Simulation summary

When TmTc2 (space group P63/mmc) is calculated with DFT (r2SCAN) (remark: 4f moments left out), the net magnetization is 0.00 μB per atom. We ran DFT (r2SCAN) on Ta5Al3 (space group P-4m2) and found that its net magnetization is 0.00 μB per atom. When P1 Si1 (space group C2/m, no. 12) is calculated with hybrid DFT (HSE06), the net magnetization is 0.00 μB per atom. When Ce1 N1 (space group P6_3mc, no. 186) is calculated with DFT (r2SCAN) (remark: the magnetic order is undecided), the net magnetization is 0.50 μB per atom.